Calculated properties

Pb3S2Se (P-3m1), under uniaxial strain of +1.5% in the [0001] direction | r²SCAN | frequency of the lowest Γ-point optical mode (negative values denote imaginary frequencies) 10.48 cm^-1
hexagonal Na3Bi (P6_3/mmc) | GGA-PBE | frequency of the lowest Γ-point optical mode (negative values denote imaginary frequencies) -32.99 cm^-1